rutile SnO2 (P42/mnm), Ga on Sn's site, charge +1, spin 1, about C2v symmetry, nucleus: Sn with 6 O at 2.05 to 2.09 Å, 4.86 Å from the atom with the most spin, mean of 4 alike by PBEsol on HSE06 geometries (remark: not a gapped ground state in this method; the isotropic part lacks core polarization) => isotropic ¹¹⁹Sn hyperfine coupling a 13.9 MHz, axial ¹¹⁹Sn hyperfine coupling b (A∥ = a + 2b) -0.10 MHz